compound	case	functional	result
third transition state in the aqueous cleavage of the Si-O bond of Si(OH)3-OB(OH)2 (a cluster model of borosilicate glass) by HF2⁻ with NH4⁺	3 further explicit waters, etchant at 1 mol/L, its parts already together, associative path; at this point: Si-O breaks	B3LYP-D4/C-PCM	distance between the central Si and the leaving O 2.235 Å; imaginary frequency magnitude 116 cm^-1
fifth transition state in the aqueous cleavage of the Si-O bond of SiF3-OAl(OH)3⁻ (a cluster model of a silicate of Al) by HF with H3O⁺	3 further explicit waters, etchant at 1 mol/L, its parts already together, associative path; at this point: Si-O breaks	B3LYP-D4/C-PCM	distance between the central Si and the leaving O 2.934 Å; imaginary frequency magnitude 71 cm^-1
first transition state in the aqueous cleavage of the Si-O bond of Si(OH)2-O in the ring Si(OH)2O(SiH2O)2 (a cluster model of strained SiO2) by HF with H3PO4	3 further explicit waters, etchant at 1 mol/L, its parts already together, associative path; at this point: Si-F forms	B3LYP-D4/C-PCM	distance between the central Si and the leaving O 1.645 Å; imaginary frequency magnitude 167 cm^-1; interatomic distance r(Si-F) for the developing bond 2.249 Å; bond angle between the attacking and departing groups 81 °
first transition state in the aqueous cleavage of the Si-O bond of Si(CH3)2(OH)-OSi(OH)3 (a cluster model of a low-k organosilicate) by HF with H3PO4	3 further explicit waters, etchant at 1 mol/L, its parts already together, associative path; at this point: Si-F forms and 3 H transfers	B3LYP-D4/C-PCM	distance between the central Si and the leaving O 1.650 Å; imaginary frequency magnitude 156 cm^-1; interatomic distance r(Si-F) for the developing bond 2.403 Å; bond angle between the attacking and departing groups 79 °
an intermediate of the gas-phase silylation Ir(hfac)(CO)2 + Si2H6 → Ir(SiH3)(CO)2 + SiH3OC(CF3)(CHC(CF3)(O))	singlet, whose only reacting bonds are the old Ir-O and the new Ir-Si; hfac: hexafluoroacetylacetonate	ωB97X-D3(BJ)	r(Si–O) for the bond made in the reaction 3.06 Å; Si-O Mayer bond order (bond formed by the reaction) 0.00
first intermediate in the aqueous cleavage of the Si-O bond of Si(OH)2-O in the ring Si(OH)2O(SiH2O)3 (a cluster model of SiO2) by H2PO4⁻	3 further explicit waters, etchant at 1 mol/L, associative path; at this point: adduct	B3LYP-D4/C-PCM	distance between the central Si and the leaving O 1.679 Å
third transition state in the aqueous cleavage of the Si-O bond of Si(OH)3-OSO2OH (a cluster model of SiO2 in sulfuric acid) by HO2⁻ (keeping its O-O bond)	3 further explicit waters, etchant at 1 mol/L, associative path; at this point: Si-O breaks	B3LYP-D4/C-PCM	distance between the central Si and the leaving O 2.263 Å; imaginary frequency magnitude 143 cm^-1